At the r2SCAN level, LiPrO2 [P21/c] shows a lattice contribution to the thermal conductivity along a at room temperature (Boltzmann transport, r2SCAN functional) of 3.43 W/mK, a lattice contribution to the thermal conductivity along b at room temperature (Boltzmann transport, r2SCAN meta-GGA) of 2.68 W/mK, a κ_L along c at room temperature (r2SCAN-BTE) of 2.85 W/mK, a r2SCAN BTE mean free path Λ_50 at 50% thermal conductivity accumulation at room temperature of 27.3 nm, an average lattice thermal conductivity κ_L at room temperature without isotope scattering (Boltzmann transport equation, r2SCAN) of 3.03 W/mK and a four-phonon contribution to the total scattering rate of heat-carrying phonons at room temperature (BTE, r2SCAN) of 10.1 %. At the r2SCAN+rVV10 level, zinc blende Ge₀.₅Si₀.₅ shows a lattice contribution to the thermal conductivity along a at room temperature (Boltzmann transport, r2SCAN functional) of 136.73 W/mK, a lattice contribution to the thermal conductivity along b at room temperature (Boltzmann transport, r2SCAN meta-GGA) of 136.73 W/mK, a κ_L along c at room temperature (r2SCAN-BTE) of 136.73 W/mK, a r2SCAN BTE mean free path Λ_50 at 50% thermal conductivity accumulation at room temperature of 845.5 nm, an average lattice thermal conductivity κ_L at room temperature without isotope scattering (Boltzmann transport equation, r2SCAN) of 203.96 W/mK and a four-phonon contribution to the total scattering rate of heat-carrying phonons at room temperature (BTE, r2SCAN) of 12.0 %. At the r2SCAN+rVV10 level, AgInSnS4 [Imma] shows a lattice contribution to the thermal conductivity along a at room temperature (Boltzmann transport, r2SCAN functional) of 2.48 W/mK, a lattice contribution to the thermal conductivity along b at room temperature (Boltzmann transport, r2SCAN meta-GGA) of 2.05 W/mK, a κ_L along c at room temperature (r2SCAN-BTE) of 2.59 W/mK, a r2SCAN BTE mean free path Λ_50 at 50% thermal conductivity accumulation at room temperature of 53.7 nm, an average lattice thermal conductivity κ_L at room temperature without isotope scattering (Boltzmann transport equation, r2SCAN) of 2.38 W/mK and a four-phonon contribution to the total scattering rate of heat-carrying phonons at room temperature (BTE, r2SCAN) of 9.6 %. According to r2SCAN+rVV10, Ga₄SnSb₂Se [I-42m] has a lattice contribution to the thermal conductivity along a at room temperature (Boltzmann transport, r2SCAN functional) of 11.67 W/mK, a lattice contribution to the thermal conductivity along b at room temperature (Boltzmann transport, r2SCAN meta-GGA) of 11.67 W/mK, a κ_L along c at room temperature (r2SCAN-BTE) of 9.67 W/mK, a r2SCAN BTE mean free path Λ_50 at 50% thermal conductivity accumulation at room temperature of 153.6 nm, an average lattice thermal conductivity κ_L at room temperature without isotope scattering (Boltzmann transport equation, r2SCAN) of 11.20 W/mK and a four-phonon contribution to the total scattering rate of heat-carrying phonons at room temperature (BTE, r2SCAN) of 13.0 %. According to r2SCAN, CuHg2GaS4 [I-4] has a lattice contribution to the thermal conductivity along a at room temperature (Boltzmann transport, r2SCAN functional) of 1.00 W/mK, a lattice contribution to the thermal conductivity along b at room temperature (Boltzmann transport, r2SCAN meta-GGA) of 1.00 W/mK, a κ_L along c at room temperature (r2SCAN-BTE) of 0.92 W/mK, a r2SCAN BTE mean free path Λ_50 at 50% thermal conductivity accumulation at room temperature of 35.6 nm, an average lattice thermal conductivity κ_L at room temperature without isotope scattering (Boltzmann transport equation, r2SCAN) of 0.98 W/mK and a four-phonon contribution to the total scattering rate of heat-carrying phonons at room temperature (BTE, r2SCAN) of 34.7 %. At the r2SCAN level, chalcopyrite lithium gallium ditelluride shows a lattice contribution to the thermal conductivity along a at room temperature (Boltzmann transport, r2SCAN functional) of 5.77 W/mK, a lattice contribution to the thermal conductivity along b at room temperature (Boltzmann transport, r2SCAN meta-GGA) of 5.77 W/mK, a κ_L along c at room temperature (r2SCAN-BTE) of 8.14 W/mK, a r2SCAN BTE mean free path Λ_50 at 50% thermal conductivity accumulation at room temperature of 130.6 nm, an average lattice thermal conductivity κ_L at room temperature without isotope scattering (Boltzmann transport equation, r2SCAN) of 6.77 W/mK and a four-phonon contribution to the total scattering rate of heat-carrying phonons at room temperature (BTE, r2SCAN) of 19.0 %. According to r2SCAN+rVV10, LaAs2 [P21/c] has a lattice contribution to the thermal conductivity along a at room temperature (Boltzmann transport, r2SCAN functional) of 5.03 W/mK, a lattice contribution to the thermal conductivity along b at room temperature (Boltzmann transport, r2SCAN meta-GGA) of 3.93 W/mK, a κ_L along c at room temperature (r2SCAN-BTE) of 4.67 W/mK, a r2SCAN BTE mean free path Λ_50 at 50% thermal conductivity accumulation at room temperature of 37.6 nm, an average lattice thermal conductivity κ_L at room temperature without isotope scattering (Boltzmann transport equation, r2SCAN) of 4.58 W/mK and a four-phonon contribution to the total scattering rate of heat-carrying phonons at room temperature (BTE, r2SCAN) of 4.2 %. According to r2SCAN, Na2Te [Fm-3m] has a lattice contribution to the thermal conductivity along a at room temperature (Boltzmann transport, r2SCAN functional) of 3.87 W/mK, a lattice contribution to the thermal conductivity along b at room temperature (Boltzmann transport, r2SCAN meta-GGA) of 3.87 W/mK, a κ_L along c at room temperature (r2SCAN-BTE) of 3.87 W/mK, a r2SCAN BTE mean free path Λ_50 at 50% thermal conductivity accumulation at room temperature of 30.3 nm, an average lattice thermal conductivity κ_L at room temperature without isotope scattering (Boltzmann transport equation, r2SCAN) of 3.90 W/mK and a four-phonon contribution to the total scattering rate of heat-carrying phonons at room temperature (BTE, r2SCAN) of 12.0 %.